First-principles data

anatase TiO$_{2}$ co-doped with 1 Ga on Ti and 1 Cl on O sites per 16 formula units, lowest arrangement found, stress-free, space group P1, the ideal anatase cell's axes a ≤ b, single domain at 0 K and fixed strain | DFT-LDA (remark: the same calculation in r2SCAN+rVV10 missed its lab check; the cell is polar, so this may be a frozen ferroelectric's response) | ⟨ε$_{s}$⟩ 41.6 | total (electronic + ionic) dielectric constant along a 44.7 | static dielectric constant along b 53.6 | static dielectric constant along c 26.5
monoclinic (P21/c) HfO2 with Ce on 6.25% of the cation sites, clamped to the polar phase's (001) plane at +3% biaxial strain, in its own lowest orientation, one quasi-random Hf30Ce2O64 cell | DFT (PBEsol) (remark: not checked against measurements) | ⟨ε^S⟩, static relative permittivity 19.6 | low-frequency clamped dielectric constant normal to the film, long and twofold axes in-plane 21.7 | ⟨ε$_{∞}$⟩ 5.09 | smallest principal static relative permittivity, strain-clamped 16.8 | middle eigenvalue of the static dielectric tensor at fixed strain 20.2 | maximum principal static dielectric constant, strain-clamped 21.8
anatase TiO2 with 2 La for Ti and 1 O vacancy in 16 formula units, lowest arrangement found, stress-free, space group P1, the ideal anatase cell's axes a ≤ b, single domain at 0 K and fixed strain | DFT (PBEsol) (remark: the same calculation in r2SCAN+rVV10 missed its lab check; the anatase cell is partly reconstructed; functionals give different space groups; the cell is polar, so this may be a frozen ferroelectric's response) | ⟨ε$_{s}$⟩ 44.7 | total (electronic + ionic) dielectric constant along a 63.8 | static dielectric constant along b 43.1 | static dielectric constant along c 27.2
P42/nmc-phase ZrO$_{2}$ whose cation sites are 12.5% La and whose O sites are 3.12% vacant, the vacancies compensating the dopant, stress-free, one quasi-random Zr28La4O62 cell | r2SCAN meta-GGA (remark: the same calculation in r2SCAN+rVV10 missed its lab check; the tetragonal cell is distorted, and is tetragonal only on average) | ⟨ε^S⟩, static relative permittivity 43.1 | smallest principal static relative permittivity, strain-clamped 25.9 | middle eigenvalue of the static dielectric tensor at fixed strain 41.4 | maximum principal static dielectric constant, strain-clamped 62.2
P42/nmc-phase ZrO$_{2}$ whose cation sites are 6.25% Tb and whose O sites are 1.56% vacant, the vacancies compensating the dopant, stress-free, one quasi-random Zr30Tb2O63 cell | r2SCAN+rVV10 (remark: this method missed its lab check) | ⟨ε^S⟩, static relative permittivity 41.4 | smallest principal static relative permittivity, strain-clamped 21.0 | middle eigenvalue of the static dielectric tensor at fixed strain 51.1 | maximum principal static dielectric constant, strain-clamped 52.0
ZrO$_{2}$ in the tetragonal P42/nmc phase with 6.25% silicon and 6.25% cerium substitution on the cation sublattice, stress-free, one quasi-random Zr28Si2Ce2O64 cell | DFT (PBEsol) (remark: the same calculation in r2SCAN+rVV10 missed its lab check; the cell is held, and may deform if free) | ⟨ε^S⟩, static relative permittivity 34.5 | smallest principal static relative permittivity, strain-clamped 33.0 | middle eigenvalue of the static dielectric tensor at fixed strain 33.0 | maximum principal static dielectric constant, strain-clamped 37.4
ZrO$_{2}$ in the tetragonal P42/nmc phase with 6.25% aluminum and 6.25% tantalum substitution on the cation sublattice, stress-free, one quasi-random Zr28Al2Ta2O64 cell | r2SCAN meta-GGA (remark: the same calculation in r2SCAN+rVV10 missed its lab check; the tetragonal cell is distorted, and is tetragonal only on average; the cell is held, and may deform if free; functionals disagree widely) | ⟨ε^S⟩, static relative permittivity 87.7 | smallest principal static relative permittivity, strain-clamped 18.1 | middle eigenvalue of the static dielectric tensor at fixed strain 46.0 | maximum principal static dielectric constant, strain-clamped 199.0
TiO$_{2}$ in the rutile structure, (100) film at +1% biaxial strain, space group C2/m, the ideal rutile cell's axes, single domain at 0 K and fixed strain | r2SCAN+rVV10 with PBEsol's Born charges and ε∞ (remark: this method missed its lab check; functionals disagree on whether it's polar; its symmetry isn't settled; undoped rutile TiO2 comes out much too soft) | ⟨ε$_{s}$⟩ 690 | total (electronic + ionic) out-of-plane dielectric constant 313 | total (electronic + ionic) dielectric constant along a 313 | static dielectric constant along b 510 | static dielectric constant along c 1260
Hf$_{0.5}$Zr$_{0.5}$O$_{2}$:Nd (12.5 cat%) in the monoclinic P21/c phase with compensating V_O on 3.12% of sites, stress-free, one quasi-random Hf14Zr14Nd4O62 cell | r2SCAN+rVV10 | ⟨ε^S⟩, static relative permittivity 18.9 | smallest principal static relative permittivity, strain-clamped 16.2 | middle eigenvalue of the static dielectric tensor at fixed strain 19.6 | maximum principal static dielectric constant, strain-clamped 21.0
Sn-substituted perovskite BaTiO$_{3}$ (3 Sn on Ti sites per 8 formula units), one quasi-random cell, stress-free, space group Cm, pseudocubic axes a ≤ b ≤ c, single domain at 0 K and fixed strain | DFT-LDA (remark: the same calculation in r2SCAN+rVV10 missed its lab check; the cell is polar, so this may be a frozen ferroelectric's response) | ⟨ε$_{s}$⟩ 36.1 | total (electronic + ionic) dielectric constant along a 35.3 | static dielectric constant along b 36.4 | static dielectric constant along c 36.4
polar orthorhombic (Pca21) ZrO$_{2}$ with Mg on 3.12% of the cation sites and compensating vacancies on 1.56% of the O sites, (001) film at 0% biaxial strain, one quasi-random Zr31MgO63 cell | DFT-LDA (remark: not checked against measurements) | ⟨ε^S⟩, static relative permittivity 24.5 | static dielectric constant normal to the film at fixed strain 26.5 | ⟨ε$_{∞}$⟩ 5.41 | ε$_{11}$^S (static, a = long axis) 20.9 | ε$_{b}$ at fixed strain (static) 26.1 | ε$_{c}$ at fixed strain (static, polar axis) 26.5
tetragonal (P42/nmc) Hf0.5Zr0.5O2 with Si on 6.25% of the cation sites, clamped to the polar phase's (111) plane at +1% biaxial strain, in its own lowest orientation, one quasi-random Hf15Zr15Si2O64 cell | r2SCAN meta-GGA (remark: the same calculation in r2SCAN+rVV10 missed its lab check; the tetragonal cell is distorted, and is tetragonal only on average) | ⟨ε^S⟩, static relative permittivity 32.3 | out-of-plane static permittivity at fixed strain, fourfold axis about 55° from the film normal 38.2 | smallest principal static relative permittivity, strain-clamped 22.6 | middle eigenvalue of the static dielectric tensor at fixed strain 33.7 | maximum principal static dielectric constant, strain-clamped 40.6
rutile TiO$_{2}$:Be (1 Be_Ti + 1 Be_i per 8 f.u.), lowest arrangement found, stress-free, space group P1, the ideal rutile cell's axes a ≤ b, single domain at 0 K and fixed strain | r2SCAN+rVV10 with PBEsol's Born charges and ε∞ (remark: this method missed its lab check; the rutile cell is partly reconstructed; the cell is polar, so this may be a frozen ferroelectric's response; undoped rutile TiO2 comes out much too soft) | ⟨ε$_{s}$⟩ 138 | total (electronic + ionic) dielectric constant along a 157 | static dielectric constant along b 195 | static dielectric constant along c 62.7
monoclinic (P21/c) ZrO2 with La on 6.25% of the cation sites and compensating vacancies on 1.56% of the O sites, clamped to the polar phase's (111) plane at +1% biaxial strain, in its own lowest orientation, one quasi-random Zr30La2O63 cell | DFT-LDA (remark: not checked against measurements) | ⟨ε^S⟩, static relative permittivity 21.5 | ε$_{⊥}$ at constant strain (long axis ≈55°, twofold axis ≈55° to the film normal, normal within the obtuse monoclinic angle) 22.3 | ⟨ε$_{∞}$⟩ 5.46 | smallest principal static relative permittivity, strain-clamped 19.5 | middle eigenvalue of the static dielectric tensor at fixed strain 21.7 | maximum principal static dielectric constant, strain-clamped 23.3
ZrO$_{2}$:Ca (3.12 cat%) in the monoclinic P21/c phase with compensating V_O on 1.56% of sites, stress-free, one quasi-random Zr31CaO63 cell | r2SCAN+rVV10 | ⟨ε^S⟩, static relative permittivity 19.5 | smallest principal static relative permittivity, strain-clamped 16.1 | middle eigenvalue of the static dielectric tensor at fixed strain 20.5 | maximum principal static dielectric constant, strain-clamped 21.9
rutile-type TiO$_{2}$ with 1 substitutional Pb on the Ti sublattice and 1 vacancy on the O sublattice per 8-formula-unit cell, lowest arrangement found, stress-free, space group Cm, the ideal rutile cell's axes a ≤ b, single domain at 0 K and fixed strain | DFT (PBEsol) (remark: the same calculation in r2SCAN+rVV10 missed its lab check; the rutile cell is partly reconstructed; the cell is polar, so this may be a frozen ferroelectric's response; undoped rutile TiO2 comes out much too soft) | ⟨ε$_{s}$⟩ 58.8 | total (electronic + ionic) dielectric constant along a 55.1 | static dielectric constant along b 55.1 | static dielectric constant along c 66.2
monoclinic P21/c phase of Hf$_{0.5}$Zr$_{0.5}$O$_{2}$ with 1.56% uncompensated vacancies on the O sublattice, stress-free, one quasi-random Hf16Zr16O63 cell | DFT-LDA (remark: not checked against measurements) | ⟨ε^S⟩, static relative permittivity 18.5 | ⟨ε$_{∞}$⟩ 5.35 | smallest principal static relative permittivity, strain-clamped 15.0 | middle eigenvalue of the static dielectric tensor at fixed strain 19.3 | maximum principal static dielectric constant, strain-clamped 21.4
polar orthorhombic (Pca21) Hf0.5Zr0.5O2 with W on 12.5% of the cation sites and compensating vacancies on 6.25% of the cation sites, stress-free, one quasi-random Zr14Hf12W4O64 cell | HSE06 hybrid DFT (remark: the polar phase is strongly distorted) | ⟨ε^S⟩, static relative permittivity 27.2 | ε$_{11}$^S (static, a = long axis) 23.6 | ε$_{b}$ at fixed strain (static) 26.1 | ε$_{c}$ at fixed strain (static, polar axis) 31.9
P42/nmc tetragonal ZrO$_{2}$ containing 6.25% cerium on the metal sites, clamped to the polar phase's (111) plane at -1% biaxial strain, in its own lowest orientation, one quasi-random Zr30Ce2O64 cell | DFT (PBEsol) (remark: the same calculation in r2SCAN+rVV10 missed its lab check) | ⟨ε^S⟩, static relative permittivity 50.3 | out-of-plane static permittivity at fixed strain, fourfold axis about 55° from the film normal 61.6 | smallest principal static relative permittivity, strain-clamped 21.1 | middle eigenvalue of the static dielectric tensor at fixed strain 49.6 | maximum principal static dielectric constant, strain-clamped 80.3
P42/nmc-phase Hf$_{0.5}$Zr$_{0.5}$O$_{2}$ whose cation sites are 6.25% Sc and whose O sites are 1.56% vacant, the vacancies compensating the dopant, clamped to the polar phase's (111) plane at +1% biaxial strain, in its own lowest orientation, one quasi-random Hf15Zr15Sc2O63 cell | r2SCAN+rVV10 (remark: this method missed its lab check; the tetragonal cell is distorted, and is tetragonal only on average; functionals disagree widely) | ⟨ε^S⟩, static relative permittivity 40.2 | out-of-plane static permittivity at fixed strain, fourfold axis about 55° from the film normal 30.8 | smallest principal static relative permittivity, strain-clamped 19.0 | middle eigenvalue of the static dielectric tensor at fixed strain 37.9 | maximum principal static dielectric constant, strain-clamped 63.6
monoclinic (P21/c) ZrO2 with Gd on 6.25% of the cation sites and compensating vacancies on 1.56% of the O sites, clamped to the polar phase's (001) plane at 0% biaxial strain, in its own lowest orientation, one quasi-random Zr30Gd2O63 cell | DFT-LDA (remark: not checked against measurements) | ⟨ε^S⟩, static relative permittivity 19.0 | static permittivity normal to the film at fixed strain, with its long axis along the film's normal and its twofold axis in the film's plane 16.1 | ⟨ε$_{∞}$⟩ 5.22 | smallest principal static relative permittivity, strain-clamped 15.9 | middle eigenvalue of the static dielectric tensor at fixed strain 20.0 | maximum principal static dielectric constant, strain-clamped 21.1
polar orthorhombic (Pca21) ZrO$_{2}$ with Ba on 3.12% of the cation sites and compensating vacancies on 1.56% of the O sites, (111) film at 0% biaxial strain, one quasi-random Zr31BaO63 cell | r2SCAN meta-GGA (remark: not checked against measurements) | ⟨ε^S⟩, static relative permittivity 26.1 | static dielectric constant normal to the film at fixed strain 26.4 | ⟨ε$_{∞}$⟩ 5.00 | ε$_{11}$^S (static, a = long axis) 22.5 | ε$_{b}$ at fixed strain (static) 27.5 | ε$_{c}$ at fixed strain (static, polar axis) 28.5
rutile-type TiO$_{2}$ with 2 substitutional Al on the Ti sublattice and 1 vacancy on the O sublattice per 16-formula-unit cell, lowest arrangement found, stress-free, space group Cm, the ideal rutile cell's axes a ≤ b, single domain at 0 K and fixed strain | DFT (PBEsol) (remark: the same calculation in r2SCAN+rVV10 missed its lab check; functionals disagree over twofold along one direction; functionals disagree on whether it's polar; the cell is polar, so this may be a frozen ferroelectric's response; undoped rutile TiO2 comes out much too soft) | ⟨ε$_{s}$⟩ 172 | total (electronic + ionic) dielectric constant along a 116 | static dielectric constant along b 116 | static dielectric constant along c 286
P42/nmc-phase HfO$_{2}$ whose cation sites are 6.25% Y and whose O sites are 1.56% vacant, the vacancies compensating the dopant, clamped to the polar phase's (001) plane at +3% biaxial strain, in its own lowest orientation, one quasi-random Hf30Y2O63 cell | r2SCAN meta-GGA (remark: the same calculation in r2SCAN+rVV10 missed its lab check; the tetragonal cell is distorted, and is tetragonal only on average) | ⟨ε^S⟩, static relative permittivity 26.4 | out-of-plane static dielectric constant (constant strain, c axis in plane) 27.8 | smallest principal static relative permittivity, strain-clamped 17.4 | middle eigenvalue of the static dielectric tensor at fixed strain 27.5 | maximum principal static dielectric constant, strain-clamped 34.2
HfO$_{2}$ in the tetragonal P42/nmc phase with 12.5% lutetium and 12.5% tantalum substitution on the cation sublattice, stress-free, one quasi-random Hf24Lu4Ta4O64 cell | r2SCAN meta-GGA (remark: the same calculation in r2SCAN+rVV10 missed its lab check; the tetragonal cell is distorted, and is tetragonal only on average) | ⟨ε^S⟩, static relative permittivity 53.8 | smallest principal static relative permittivity, strain-clamped 21.7 | middle eigenvalue of the static dielectric tensor at fixed strain 51.5 | maximum principal static dielectric constant, strain-clamped 88.1
BaTiO$_{3}$ crystallized in a perovskite lattice, (111) film clamped to the lattice of SrRuO3, space group R3m, pseudocubic axes a ≤ b ≤ c, single domain at 0 K and fixed strain | DFT-LDA (remark: the same calculation in r2SCAN+rVV10 missed its lab check; functionals disagree over twofold along one direction; the cell is polar, so this may be a frozen ferroelectric's response) | ⟨ε$_{s}$⟩ 162 | total (electronic + ionic) out-of-plane dielectric constant 146 | total (electronic + ionic) dielectric constant along a 174 | static dielectric constant along b 156 | static dielectric constant along c 156
Sn-doped rutile TiO$_{2}$ (1 Sn replacing Ti in 8 formula units), (110) film at 0% biaxial strain, space group C2/m, the ideal rutile cell's axes a ≤ b, single domain at 0 K and fixed strain | DFT (PBEsol) (remark: the same calculation in r2SCAN+rVV10 missed its lab check; undoped rutile TiO2 comes out much too soft) | ⟨ε$_{s}$⟩ 286 | total (electronic + ionic) out-of-plane dielectric constant 270 | total (electronic + ionic) dielectric constant along a 285 | static dielectric constant along b 285 | static dielectric constant along c 288
P21/c-phase HfO$_{2}$ with 12.5% of cation sites La, 6.25% of cation sites Ti and 3.12% of O sites vacant to compensate charge, stress-free, one quasi-random Hf26La4Ti2O62 cell | r2SCAN+rVV10 | ⟨ε^S⟩, static relative permittivity 20.6 | smallest principal static relative permittivity, strain-clamped 16.6 | middle eigenvalue of the static dielectric tensor at fixed strain 21.9 | maximum principal static dielectric constant, strain-clamped 23.2
P42/nmc-phase ZrO$_{2}$ whose cation sites are 3.12% Mn and whose O sites are 1.56% vacant, the vacancies compensating the dopant, stress-free, one quasi-random Zr31MnO63 cell | r2SCAN meta-GGA (remark: the same calculation in r2SCAN+rVV10 missed its lab check) | ⟨ε^S⟩, static relative permittivity 55.2 | smallest principal static relative permittivity, strain-clamped 19.1 | middle eigenvalue of the static dielectric tensor at fixed strain 73.0 | maximum principal static dielectric constant, strain-clamped 73.5
polar orthorhombic (Pca21) ZrO$_{2}$ with Sc on 6.25% of the cation sites and compensating vacancies on 1.56% of the O sites, (111) film at -3% biaxial strain, one quasi-random Zr30Sc2O63 cell | DFT (PBEsol) (remark: not checked against measurements) | ⟨ε^S⟩, static relative permittivity 25.3 | static dielectric constant normal to the film at fixed strain 26.1 | ⟨ε$_{∞}$⟩ 5.47 | ε$_{11}$^S (static, a = long axis) 21.0 | ε$_{b}$ at fixed strain (static) 25.6 | ε$_{c}$ at fixed strain (static, polar axis) 29.4
Pca2₁ ZrO$_{2}$ with 12.5% Ti on the cation sites, (111) film at 0% biaxial strain, one quasi-random Zr28Ti4O64 cell | r2SCAN+rVV10 (remark: not checked against measurements) | ⟨ε^S⟩, static relative permittivity 30.9 | static dielectric constant normal to the film at fixed strain 29.3 | ⟨ε$_{∞}$⟩ 5.27 | ε$_{11}$^S (static, a = long axis) 23.9 | ε$_{b}$ at fixed strain (static) 32.9 | ε$_{c}$ at fixed strain (static, polar axis) 35.8
t-phase (P42/nmc) Hf$_{0.5}$Zr$_{0.5}$O$_{2}$ with Al and Gd dopants on 6.25% and 6.25% of the cation sites and compensating vacancies on 3.12% of the O sublattice, stress-free, one quasi-random Hf14Zr14Al2Gd2O62 cell | r2SCAN+rVV10 (remark: this method missed its lab check; the tetragonal cell is distorted, and is tetragonal only on average) | ⟨ε^S⟩, static relative permittivity 26.9 | smallest principal static relative permittivity, strain-clamped 23.8 | middle eigenvalue of the static dielectric tensor at fixed strain 26.4 | maximum principal static dielectric constant, strain-clamped 30.6